At the r²SCAN level, Ag2PbO2 (space group C2/c) (at 300 K) shows a lattice contribution to the thermal conductivity of 2.4 W/(m K), a phonon thermal conductivity of the isotopically pure crystal of 2.4 W/(m K), a phonon thermal conductivity for a grain size of 100 nm of 1.9 W/(m K), a thermal diffusivity of the lattice of 1.2 mm²/s, an isochoric heat capacity per unit volume of 2.07 MJ/(m³ K) and a mode-heat-capacity-weighted average anharmonic linewidth as a percentage of frequency of 2.3. At the PBEsol + spin-orbit coupling level, ZrPtAl (space group P-62c) shows an RMS Fermi speed of 0.22 ×10⁶ m/s, an Allen–Dynes logarithmically averaged phonon energy of 13 meV, an α²F(ω)/ω-weighted RMS phonon energy of 17 meV, a λ⟨ω²⟩ of 110 meV², a phonon energy at 50% of the integrated e-ph coupling strength λ of 13 meV and a ħω_max of 41 meV. According to HSE06 + spin-orbit coupling, electrons in the conduction band of Sr3MgSb2O9 (space group P-3m1) has a largest ratio of power factor to scattering time at room temperature of 2.3 ×10¹⁰ W/(m K² s), a largest ratio of power factor to scattering time at 600 K of 6.3 ×10¹⁰ W/(m K² s) and a largest ratio of power factor to scattering time at 900 K of 11 ×10¹⁰ W/(m K² s). At the r2SCAN+rVV10 level, SnTeSe4 (space group C2/m) (for T = 600 K) shows a size of cubic forces relative to harmonic forces in per cent for classical thermal motion of 24, a percentage of the inverse lifetime of heat-carrying phonons due to four-phonon collisions of 11 and a percentage contribution of tunneling to thermal conductivity of 11. According to r2SCAN + spin-orbit coupling, valence-band holes in germanium monoxide (space group Pbcm) has a largest ratio of power factor to scattering time at room temperature of 9.6 ×10¹⁰ W/(m K² s), a largest ratio of power factor to scattering time at 600 K of 23 ×10¹⁰ W/(m K² s) and a largest ratio of power factor to scattering time at 900 K of 40 ×10¹⁰ W/(m K² s). According to r2SCAN + spin-orbit coupling, Sr5Sn2P6 (space group Pbam) (remark: The undoped crystal's own electrons and holes change the coefficient by 10 μV/K or more up to 10¹⁸ per cm³ at 600 K and up to 10¹⁹ at 900 K, and the second set's often at heavier doping and lower temperature too. Those values, of which some even have their sign reversed, hang on the gap, and on giving electrons and holes the same relaxation time. r2SCAN usually makes a gap too narrow. HSE06 gives these bands a gap of 1.02 eV) has an intrinsic Seebeck coefficient at 600 K with DOS scattering of -534 μV K⁻¹ and an intrinsic Seebeck coefficient at 900 K with DOS scattering of -358 μV K⁻¹. At the r2SCAN+rVV10 level, palladium dioxide (space group R-3m) shows a vibrational Helmholtz energy A_vib at 50 K of 79 meV/atom, a vibrational Helmholtz energy A_vib at 100 K of 78 meV/atom, a vibrational Helmholtz energy A_vib at 200 K of 71 meV/atom, a vibrational Helmholtz energy A_vib at 298 K of 59 meV/atom, a vibrational Helmholtz energy A_vib at 600 K of -11 meV/atom and a vibrational Helmholtz energy A_vib at 1000 K of -159 meV/atom. According to r²SCAN, LiCuO2 (space group C2/m) has a vibrational Helmholtz energy A_vib at 50 K of 69 meV/atom, a vibrational Helmholtz energy A_vib at 100 K of 68 meV/atom, a vibrational Helmholtz energy A_vib at 200 K of 61 meV/atom, a vibrational Helmholtz energy A_vib at 298 K of 47 meV/atom, a vibrational Helmholtz energy A_vib at 600 K of -33 meV/atom and a vibrational Helmholtz energy A_vib at 1000 K of -194 meV/atom. According to r²SCAN, GePN3 (space group P21) has a maximum TSM electromechanical coupling k² of 4.1 %, a largest effective transverse piezoelectric coefficient of a clamped film of 0.57 C/m² and a maximum harvesting FOM (e31,f)²/(ε_0ε_r) of 4.2 GPa. At the r2SCAN+U level, Na2Li3FeO4 (space group Pnnm) shows a root mean square displacement (RMSD) of Na along the crystallographic a axis at 298 K of 0.096 Å, an rms vibrational amplitude of Na in the b direction at 298 K of 0.126 Å, a u_rms of Na along c at 298 K of 0.136 Å, a root mean square displacement (RMSD) of Li along the crystallographic a axis at 298 K of 0.108 Å, an rms vibrational amplitude of Li in the b direction at 298 K of 0.107 Å and a u_rms of Li along c at 298 K of 0.101 Å. At the r²SCAN level, V3Cu (space group Cmmm) shows an intrinsic resistivity at 300 K of 26.0 μΩ cm. At the r²SCAN level, V2C (space group P-3m1) shows a highest phonon frequency ω_max of 734 cm⁻¹, a mean phonon frequency of 406 cm⁻¹, a Debye temperature from the mean phonon frequency of 778 K, a widest gap in the phonon density of states of 227 cm⁻¹, a zero-point vibrational energy of 75.4 meV/atom and a specific heat capacity at constant volume cV (T = 298 K) of 0.475 J/(g K). In the lab, V2C (phase not stated) shows a Debye temperature of 490 K (calorimetric, low-temperature specific heat).